{"compound": "ErCuO2", "space_group": "P6_3/mmc", "method": "hybrid DFT (HSE06)", "remark": "4f levels left out", "calculated lowest direct bandgap [eV]": 4.07, "calculated E_g (with SOC) [eV]": 3.95}